## single-layer α-In2Se3-structured In2SeTe2 with atomic planes Te/In/Se/In/Te from the bottom up, uniform polarization reversal at fixed lattice, starting with the fourfold metal below and sixfold above, s is the path length over all atoms
r²SCAN+rVV10 results
remark: not checked against measurements
z of the middle anion minus the mean metal z at s = 0.29 Å: 0.45 Å
z of the middle anion minus the mean metal z at s = 0.58 Å: 0.43 Å
z of the middle anion minus the mean metal z at s = 0.88 Å: 0.39 Å
z of the middle anion minus the mean metal z at s = 1.18 Å: 0.34 Å
z of the middle anion minus the mean metal z at s = 1.48 Å: 0.28 Å
z of the middle anion minus the mean metal z at s = 1.78 Å: 0.19 Å